Calculated properties

the reaction CH3OH* → CH2OH* + H* on Ru(0001) precovered with 9.8 CO per nm², 1.02 nm² cell; r²SCAN+rVV10//rev-vdW-DF2 (remark: the same calculation in rev-vdW-DF2 missed its lab check on clean surfaces' barriers; any barrier to entering the layer is left out); transition-state energy relative to the gas-phase reactant: -0.07 eV
the aqueous cleavage of the Si-O bond of Si(OSiH3)3-OSiH3 (a cluster model of SiO2) by two HF, 3 further explicit waters, etchant at 1 mol/L, its parts already together, associative path; PBE0-D3(BJ)/SMD//B3LYP-D4 (remark: this method missed its lab check; in ωB97M-V/SMD it lies below a neighboring minimum, so is no barrier from that side); TS2 free energy referenced to the free reactants (H-transfer step, T = 25 °C): 59.6 kJ/mol
monoclinic (P21/c) Hf0.5Zr0.5O2 with C on 3.12% of the anion sites and compensating vacancies on 3.12% of the O sites, stress-free, one quasi-random Hf16Zr16C2O60 cell; r²SCAN+rVV10 (remark: not checked against measurements); K_VRH: 195 GPa; polycrystalline shear modulus in the Hill approximation: 95 GPa
bulk MgF2 in P42/mnm, etch reaction MgF2(s) + 2 Hacnac(g) → Mg(acnac)2(g) + 2 HF(g) (acnac = 4-iminopent-2-en-2-olate); HSE06-D3(BJ)//r²SCAN+rVV10 (remark: only r2SCAN+rVV10 has a lab check's verdict); energy of the overall reaction per atom removed: 3.22 eV
interstitial H in amorphous InGaZnO4 of low density (5.24 g/cm³), charge +1, as a hydroxyl whose O is bonded to Zn at 2.00 Å, Zn at 2.06 Å, Zn at 2.11 Å, with the next O 1.76 Å from H; DFT-r2SCAN (remark: a learned potential made the glass; this method's wavenumbers just missed their lab check); harmonic O-H stretching frequency: 3275 cm-1; r(O–H): 0.987 Å; Bader charge of H: 0.61 e
amorphous InGaZnO_x (In/Ga/Zn molar ratio 2/1/1), Zn atom (bonded to 5 O; to 4 O without the defect; 3.57 Å from the defect) at an O vacancy (charge 0; the missing O was bonded to 3 In and 1 Zn; nearest metals In at 1.8 Å, Zn at 2.1 Å, In at 2.3 Å, In at 2.3 Å and Ga at 3.3 Å); DFT-r2SCAN (remark: such values missed their lab check; a learned potential made the glass); electric quadrupole interaction constant C_Q(⁶⁷Zn): -28.9 MHz; asymmetry ηQ of the quadrupole coupling tensor: 0.48
monoclinic ZrO2 in P2_1/c, monoclinic, Ge_Zr–Mg_Zr center, charge -1, spin 1/2, about C1 symmetry, nucleus: O with 3 Zr at 2.12 to 2.16 Å and 1 O at 2.14 Å, 2.14 Å from the atom with the most spin; DFT-HSE06 (remark: this charge is never the stable one); ¹⁷O A-tensor eigenvalue of smallest magnitude: -5.24 MHz; principal component of A(¹⁷O) with the second-largest magnitude: -5.51 MHz; largest-magnitude principal value of the ¹⁷O hyperfine tensor: -203 MHz; A_iso^core(¹⁷O): 56.5 MHz
4H-SiC in P6_3mc, hexagonal, B_Si–B_Si center, 4H polytype, charge -1, C1 symmetry, local vibrational mode: the 4th highest of 5, in a phonon gap; DFT-r2SCAN (remark: its lab check passed, but had no case like this); harmonic frequency ω: 675 cm-1; harmonic frequency with both ¹¹B atoms of the defect replaced by ¹⁰B: 682 cm-1